Computed values

According to RPBE ΔSCF on r2SCAN+rVV10 geometries, a C atom (in C5H5; bonded to H and 2 C; C-C 1.39 to 1.43 Å; one of 2 alike) of reacted NiCp2 (split into C5H5Ni (on N) and C5H5 (on Ti)) on bare TiN(100) (coverage 0.86 per nm²) (remark: its lab check passed, but had no case like this; other products may be lower) has a BE(C 1s) relative to the Fermi edge with single-line experimental calibration of 283.84 eV.
According to LC-ωPBE-D3(BJ)/SMD//B3LYP-D4, hydrolysis of the Al–N bond in the AlN cluster model Al(OH)F(H₂O)-NHAl(OH)₂(H₂O) by H2O in aqueous solution (extra explicit H2O: 3, medium: pure water, reaction: hydrolysis) (remark: this method missed its lab check; includes the metal's uptake of water; the metal may hold too few waters; forms with a further bridge, which can be much lower, were left out) has a ΔG_RC relative to isolated reactants (T = 25 °C) of -13.2 kJ mol⁻¹, a Gibbs free energy of activation for Al–N bond cleavage at 25 °C relative to the separated reactants of 42.4 kJ mol⁻¹ and a Gibbs free energy of the product complex relative to the separated reactants at 25 °C of -61.6 kJ mol⁻¹.
At the r2SCAN level, wurtzite Zn0.67Mg0.33O with Sc on 8.33% of the cation sites and compensating vacancies on 4.17% of the cation sites (stress-free, one quasi-random Zn26Mg16Sc4O48 cell) (remark: not checked against measurements; functionals disagree widely) shows a kt² of 26.7 %.
According to r2SCAN, zincblende ZnO with 4.17% Hf and 4.17% charge-compensating vacancies on the cation sublattice (cell and ions relaxed to zero stress, single Zn₄₄Hf₂O₄₈ SQS cell) (remark: not checked against measurements) has a cell parameter a of 4.548 Å.
According to rev-vdW-DF2, subsurface interstitial N under the Si-terminated hexagonal MoSi₂(101̄1) surface (most favorable subsurface site in the top 2.15 Å for the most weakly adsorbed atom at a coverage of 9.8 N atoms per nm² (7 per supercell), the rest left on the surface) (remark: the layer reconstructs the surface, and other reconstructions may be lower; a whole plane shifted sideways, so it may depend on the slab's size) has a N height above the topmost atoms of the clean surface of -0.47 Å, a shortest N–Si distance of 1.75 Å, a shortest N–Mo distance of 2.20 Å, a r(N···N) to the closest other N in the layer of 2.94 Å and an AIM atomic charge q_N of -1.93 e.
At the r2SCAN+rVV10 level, a Pca2_1 Hf₀.₅Zr₀.₅O₂ (100) slab in vacuum (6 cation layers) (polar along c, Hf and Zr ordered in alternate layers, after adsorption of 2 NH₃ on each face of the 26 Å² cell) (remark: not checked against measurements; sensitive to the arrangement of H; the k-mesh can miss a band edge) shows a bulk-based EA of the negatively polarized surface of -0.03 eV.
At the rev-vdW-DF2//r2SCAN+rVV10 level, the reaction O-H* + SiCl4 → O-SiCl3* + HCl (first ligand exchange) on Ge(100)-(2×1):OH,H with one OH and one H per dimer and the OH groups aligned along one side of the row (surface supercell of 1.28 nm²) (remark: not checked against measurements) shows an adsorption energy of the reactant before it reacts (negative values mean binding) of -0.49 eV, a reaction energy with both reactants and products at infinite separation of -0.53 eV, a reaction energy from separated reactants to adsorbed products, before desorption of -0.88 eV and a product desorption energy of 0.35 eV.
At the HSE06 on r2SCAN+rVV10 geometries level, polar orthorhombic (Pca21) Hf₀.₅Zr₀.₅O₂ with Sr on 6.25% of the cation sites and compensating vacancies on 3.12% of the O sites ((001) growth plane, -2% biaxial strain, disorder represented by a single quasi-random Hf₁₅Zr₁₅Sr₂O₆₂ supercell) (remark: not checked against measurements) shows a computed band gap (counting any defect levels) of 5.22 eV.
According to HISS, a Ga dangling bond (backed by three N) with Si in place of the Ga near the interface of Si3N4 on the polar faces of Al0.25Ga0.75N (0.6 Å into the Al0.25Ga0.75N from interface 1, the metal face, (0001), of Al0.25Ga0.75N against Si3N4) (remark: one site in one model; the defect moves or rebonds away from this site; a hybrid's energy for a metal is a doubtful reference; not checked against measurements) has a passivation reaction energy (negative if exothermic) exchanging atoms with Si and α-Ga (Fermi level at mid-gap of Al0.25Ga0.75N) of -0.47 eV.
According to LDA, GaN in the flat-layer P6_3/mmc-type hexagonal structure (planarity imposed), with Be on 4.17% and Sn on 4.17% of cation sites (cell and ions relaxed to zero stress, single Ga₄₄Be₂Sn₂N₄₈ SQS cell) (remark: not checked against measurements) has a cell parameter a of 3.270 Å and a c-axis lattice parameter of 4.722 Å.
According to HSE06-D3(BJ)//r2SCAN+rVV10, the etch step (*O)3SiF + H2O(g) → (*O)2SiF(OH) + *OH (H2O breaking the Si-O back bond) on amorphous SiO2 with 1.4 free OH per nm² (at the Si that starts bonded to F at 1.58, O at 1.63, O at 1.63 and O at 1.65 Å, whose 1.65 Å bond breaks, 1.45 nm² cell) (remark: not checked against measurements; one patch of a glass that a learned potential made; one site of one small amorphous model; the surface is metastable, as it has a lower form) has a ΔE_ads prior to reaction (< 0 when bound) of -0.84 eV and a reaction energy from separated reactants to product of -1.82 eV.
At the HSE06 level, a defect pair of a B substitutional on Al and a N vacancy in wurtzite AlN [P6₃mc] (charge 0, spin 1/2, about Cs symmetry, nucleus: Al with 4 N at 1.88 to 1.91 Å, 2.87 Å from the atom with the most spin, mean of 2 alike, the higher in isotropic coupling's size of 2 such) (remark: the isotropic part lacks core polarization) shows a ²⁷Al Fermi contact coupling A_iso of 39.0 MHz and a ²⁷Al anisotropic hyperfine constant b (A∥ = a + 2b) of 2.08 MHz.